{"formula": "bare (0001) face of ruthenium", "case": "tetrakis(dimethylamido)titanium adsorbed on a full inhibitor layer of aniline (bound by aniline → C6H6N* + ½ H2; 1.9 per nm²), 1.57 nm² periodic slab model", "xc": "r2SCAN+rVV10", "nearest-neighbor distance from the molecule's H to surface Ru [Å]": 2.68, "height of the precursor Ti atom above the topmost heavy atom of the undisturbed layer [Å]": 3.2, "q_Bader of the adsorbed molecule [e]": -0.02}
{"formula": "hydroxylated (0001) slab of wurtzite ZnO (bridging OH: 5.6 nm⁻²)", "case": "C atom (in C2F3O2; bonded to 3 F and C) of the adsorbed product of the step OH* + CF3COOH → O2CCF3* + H2O, adsorbate coverage of 0.92 per nm²", "xc": "HSE06 ΔSCF on r2SCAN+rVV10 geometries", "remark": "its lab check passed, but had no case like this; the slab has an unscreened polarization field; the slab's own field lowers the top's lines by roughly 0.2 eV against the substrate's; the product may have lower forms; less sure, as electrons probably drifted into a level that the hole pulls down", "binding energy Eb of the carbon 1s level with respect to the vacuum level of the surface without adsorbates (calibrated to one measured line) [eV]": 296.41}
{"formula": "substitutional Hf at the Ir site 0.8 Å below the Si-terminated IrSi(011) surface", "case": "unit cell with b < a < c", "xc": "RPBE on rescaled rev-vdW-DF2 geometries", "remark": "the same calculation in rev-vdW-DF2 missed its lab check on pure metals; reference state: a whole plane shifted sideways, so it may depend on the slab's size", "energy of the impurity at this site relative to the same kind of site 3.5 Å deep (negative means more stable here) [eV]": 0.27}
{"formula": "interstitial H in amorphous Ga-Zn oxide (Ga:Zn = 1:5)", "case": "charge -1, as a hydroxyl whose O is bonded to Zn at 2.05 Å, Zn at 2.13 Å, Zn at 2.47 Å, with the next O 2.69 Å from H", "xc": "r2SCAN meta-GGA", "remark": "a learned potential made the glass; this method's wavenumbers just missed their lab check", "harmonic O–H stretch wavenumber [cm^-1]": 3732, "O–H distance [Å]": 0.965, "net charge on H by Bader partitioning [e]": 0.54}
{"formula": "β-phase Ga2O3(010) surface after hydroxylation, with areal densities of 5.8 nm⁻² for terminal OH and 5.8 nm⁻² for bridging OH", "case": "reaction O-H* + O-Sn(NMe2)3* → (O)2Sn(NMe2)2* + HNMe2 (later ligand exchange; following O-H* + Sn(NMe2)4 → O-Sn(NMe2)3* + HNMe2; the grafted Sn is bonded to one O and one OH of the surface), 1.37 nm² simulation cell", "xc": "rev-vdW-DF2//r2SCAN+rVV10", "remark": "r2SCAN+rVV10 missed its lab check on barriers; a higher saddle may lie on the way", "Ea (relative to the path's starting point) [eV]": 0.22, "reverse reaction barrier relative to the adsorbed product state [eV]": 0.39, "effective energy barrier including the desorption step (largest climb from any state to any later state) [eV]": 1.42}
{"formula": "CoSi2(111) without adsorbates, its outer trilayer consisting of one Co plane between two Si planes", "case": "surface Si atom (bonded to 2 Co and Si, and to F and C of the adsorbate; 0.6 Å above the adsorbate-free surface's top heavy atom) beside reacted CF2 (split into CF (on Co and Si) and F (on Si)), adsorbate coverage of 0.91 per nm²", "xc": "PBEsol ΔSCF on r2SCAN+rVV10 geometries", "remark": "its lab check passed, but had no case like this; other products may be lower", "Si 2p3/2 BE (vs. EF, one-point calibration to experiment) [eV]": 100.12, "Si 2p3/2 BE shift from the substrate signal [eV]": 0.54}
{"formula": "InAl7N8", "sg": "Cm", "case": "interstitial molybdenum atom (Mo_i), ordered phase of the alloy", "xc": "DD-RSH-CAM", "remark": "a lower state may be missing; less sure for a partly filled d or f shell; this method missed its lab check", "charge-state transition level (4+/3+) referenced to the VBM [eV]": 0.90, "charge-state transition level (4+/3+) under the CBM [eV]": 4.33, "charge-state transition level (3+/2+) referenced to the VBM [eV]": 2.33, "charge-state transition level (3+/2+) under the CBM [eV]": 2.89, "charge-state transition level (2+/1+) referenced to the VBM [eV]": 3.24, "charge-state transition level (2+/1+) under the CBM [eV]": 1.99}
{"formula": "OH⁻ attack on a Si(NH2)3-NHSi(CH3)3 cluster representing SiCN with Si–N bond rupture in aqueous medium", "case": "associative attack at 1 molar etchant, with 3 more water molecules included explicitly", "xc": "ωB97M-V/C-PCM//B3LYP-D4", "remark": "this method missed its lab check; the change with temperature is unreliable; ωB97M-V's Si-N barriers are far below those from measured etch rates", "log10 of the Eyring rate constant per bond (s⁻¹) at 80 °C and 1 M etchant": -1.1}
{"formula": "gas-phase EI fragmentation SnCl2(NH2)2 + e⁻ → [SnCl(NH2)2]⁺ + Cl + 2e⁻", "xc": "CCSD(T)//ωB97X-D3(BJ)", "remark": "not checked against measurements", "thermochemical threshold Eth(0 K) [eV]": 11.10}
{"formula": "AlMe3 adsorbed on bare TiN(111), ending in Ti", "case": "coverage 1.08 per nm², reacted: split into AlC2H5 (on Ti), CH3 (on Ti) and H (on Ti), 1 Al-C and 1 C-H bonds opened", "xc": "rev-vdW-DF2", "remark": "the same calculation in r2SCAN+rVV10 missed its lab check; counts from the monomer, though the vapour can be largely dimers; other products may be lower", "reactive adsorption energy E_ads vs. gas-phase adsorbate (more negative = stronger binding) [eV]": -5.45}
{"formula": "cyclo-CCH2CH2CHCHCH2CH2CH adsorbed on Ir(211)", "xc": "rev-vdW-DF2", "remark": "this method missed its lab check", "formation energy (reference species: CH4(g), H2(g)) [eV]": 5.27}
{"formula": "amorphous Si3N4 with 4.3 NH2 and 4.3 NH per 100 Å² of surface", "case": "tetrakis(dimethylamido)zirconium adsorbed, at a gas pressure of 10 Pa, in a 1.16 nm² simulation cell", "xc": "transition-state theory on ωB97M-V//r2SCAN+rVV10", "remark": "not checked against measurements; one patch of a glass that a learned potential made; the slab has a lower form", "log10 of the fractional coverage of physisorbed or chemisorbed intact molecules in equilibrium with the gas at 250 °C, not counting reactions": -5.1}
{"formula": "thermal atomic layer deposition of MoSi2 from MoBr4, followed by SiH4 and then H2, on the Si-terminated (112) surface of tetragonal MoSi2", "case": "doses: 10 Pa for 2 s then 100 Pa for 10 s then 100 Pa for 10 s, with 5 s purges", "xc": "a mean-field microkinetic model on optB88-vdW//rev-vdW-DF2 (worse than guessing on published processes)", "remark": "this model missed its lab check; growth from the precursor alone may be false; some by-products' volatility is assumed; saturation is unsure, as dense layers rebuild the surface; self-limited growth, off the film's composition; the amount may depend on the film's assumed reach", "net growth per cycle of molybdenum at a deposition temperature of 300 °C [atoms/nm²]": 1.9, "net growth per cycle of silicon at a deposition temperature of 300 °C [atoms/nm²]": 1.2}
{"formula": "amorphous In-Ga-O (In:Ga = 1:1)", "xc": "r2SCAN meta-GGA", "remark": "a learned potential made the glass; sensitive to soft modes", "ionic part of the static dielectric constant": 9.3}
{"formula": "gas-phase reaction Al(CH3CH(CH2)CH3)2(MeCp) → Al(CH3CH(CH2)CH3)2 + MeCp", "xc": "r2SCAN+rVV10//PBE0-D3(BJ)", "remark": "not checked against measurements", "298 K enthalpy of reaction [kJ/mol]": 316.7}
{"formula": "amorphous SiO2 with 4.1 OH groups/nm²", "case": "Ga atom (in a molecule with no bond to the surface; bonded to 3 C) of intact adsorbed GaEt3, adsorbate coverage of 0.69 per nm²", "xc": "r2SCAN on r2SCAN+rVV10 geometries", "remark": "one small patch, and a learned potential made the glass; the surface is metastable, as it has a lower form", "net Bader charge of the gallium atom in the ground state [e]": 1.27, "Bader atomic charge q(Ga) in the core-hole final state, hole charge counted [e]": 1.52, "core-hole-induced increase in the adsorbate's Bader electron count (overestimates CT)": 0.09}